ReCoRa2O6 in Fm-3m was studied in hybrid DFT (HSE06), where its calculated least direct gap equals 1.25 eV.